| crystal | case | theory | remark | isotropic part of the ⁶⁷Zn hyperfine interaction [MHz] | principal ⁶⁷Zn hyperfine coupling constant of smallest magnitude [MHz] | intermediate-magnitude principal value of the ⁶⁷Zn hyperfine tensor [MHz] | principal value of A(⁶⁷Zn) with the largest magnitude [MHz] |
|---|---|---|---|---|---|---|---|
| amorphous InGaZnO4 cooled from the melt at 270 K/ps | Zn atom (neighbours O at 1.88, 2.02, 2.04 and 2.13 Å; H at 1.70 Å; nearest metal Zn at 2.71 Å; 1.7 Å from the defect) at interstitial H (charge 0; as H on metal; nearest metals Zn at 1.7 Å, Zn at 1.7 Å, Zn at 2.6 Å, Zn at 2.7 Å and Zn at 3.0 Å) | HSE06 on r²SCAN geometries | a learned potential made the glass; the isotropic part lacks core polarization; this form is never the stable one in HSE06 | -28.3 | -15.0 | -27.2 | -42.6 |
| a-InGaZnO (In:Ga:Zn = 2:1:2) | Zn atom (neighbours O at 1.91, 1.93 and 1.95 Å; nearest metal Zn at 2.88 Å; 2.29 Å from the defect) at an O vacancy (charge +1; the missing O was bonded to 2 In and 1 Zn; nearest metals In at 2.0 Å, In at 2.1 Å, Zn at 2.3 Å, Zn at 2.9 Å and Ga at 3.6 Å) | LAK on r²SCAN geometries | not checked against measurements; a learned potential made the glass; it may ionize in a larger cell; the isotropic part lacks core polarization; this form is never the stable one in HSE06 | 29.0 | 25.6 | 25.9 | 35.6 |